NbV3Te8 (space group R-3m) was studied in r2SCAN+D3(BJ), where its formation energy equals -0.44 eV per atom.